Crystal & Space group & System & measured & Method & Computed smallest direct gap [eV] \\
\hline
AlGaIn₆N₈ & Pm, No. 6 & under an applied pressure of 6 GPa & - & DFT-PBE & 0.154 \\
AlN₃ScY & Imm2, No. 44 & - & - & GW (G0W0 from PBE) & 2.008 \\
O₆ScSr₂Ta & P4/mmm, No. 123 & [110], [001] shear strain component = +3.6% & - & DFT (LDA) & 1.248 \\
HfO₆SiSn & P2, No. 3 & under uniaxial strain of +1% in the [010] direction & - & DFT-r2SCAN & 4.045 \\
sodium metathioborate (NaBS₂) & P2₁/c, No. 14 & +2.25% biaxial strain in (001), no Poisson relaxation & - & DFT-PBEsol & 2.105 \\
calcium fluoride (CaF₂) & Pnnm, No. 58 & - & CaF2 (fluorite, Fm-3m): smallest direct gap 11.7 eV (single crystal, Γ15-Γ1 interband transition, above exciton peak, reflection spectra) & DFT-r2SCAN & 7.623 \\
SbCl3 & - & sheet & - & DFT (LDA) & 2.761 \\
GeSi₂ & P-3m1, No. 164 & ε_biax = -2% in the (0001) plane & - & GW (G0W0 from PBEsol) & 2.091 \\